With SevenNet-0 (machine-learned potential), we obtain for Fe2Ni2Ga (R-3m) a volume of 11.7 Å³ per atom. Calculations on HfS2Te2V (P-6m2, #187) (constrained to the HfMoS2Te2 lattice) with SCAN yield a net moment of 0.17 μB per atom. Calculations on NbPt (P4/mmm) with r2SCAN yield an elastic Debye temperature of 377.4 K. Calculations on AlB3Ga2N2P4 (Cm, #8) with PBEsol yield a mean distance from the P site to its first shell of neighbours of 2.082 Å.